Calculations on BaAs2 (Pc) with r2SCAN meta-GGA yield a formation energy from the elements of -0.98 eV/atom.
With DFT (PBEsol), we obtain for Ho3Y (P63/mmc) a V/N of 30.1 Å³/atom.
Calculations on ordered Hg0.5Zn0.5Te0.5Se0.5 (R3m) (start: HSE06) with GW (G0W0 from HSE06) yield a calculated E_gap of 0.94 eV.
Calculations on chalcopyrite BeGeP2 (temperature: 300, bands: hse06, carriers: holes, doping: 19) with strained cells' stresses (r2SCAN) yield a longitudinal (P-wave) modulus fed into AMSET of 186 GPa.
With r2SCAN with independent particles and HSE06's gap, where absorption reaches 1 per μm, we obtain for ZnBeTe2 (P-4m2) (remark: by direct transitions alone, 0.73 eV above the indirect gap) a photon energy at which the absorption coefficient reaches 1 μm⁻¹ of 3.09 eV.
Calculations on Mg2IrSn (F-43m) with r2SCAN meta-GGA yield a V/N of 17.3 Å³/atom.
Calculations on Sc8C2N3 (C2/m) with r2SCAN meta-GGA yield an elastic shear modulus of 71 GPa and an E of 181 GPa.
With PBE0, we obtain for WO2F (I4/mcm) a V/N of 14.6 Å³/atom.
Calculations on AsSeS (C2/m) with vdW-DF-cx yield a V/N of 21.8 Å³/atom.
Calculations on rocksalt strontium polonide (temperature: 300, carriers: holes, doping: 19) with r2SCAN meta-GGA yield a μh (AMSET, 300 K, second-best axis) of 40 cm² V⁻¹ s⁻¹, a relative contribution of polar optical phonons to hole scattering in the pure crystal at 300 K of 99 %, a hole POP scattering rate at 300 K (undoped crystal) of 103.8 per ps, a μh (p = 10¹⁹ cm⁻³, 300 K, AMSET) of 109 cm² V⁻¹ s⁻¹, a σ (p = 10¹⁹ cm⁻³, 300 K, AMSET) of 175 S/cm and a p-type PF_max (AMSET, best axis, 300 K) of 16.6 μW/(cm K²).
Calculations on CoGa4Al (I4/mcm) with r2SCAN meta-GGA yield a V/N of 15.3 Å³/atom.
Calculations on Ba2Ni5Si4 (C2/m) with r2SCAN meta-GGA yield a V/N of 18.3 Å³/atom.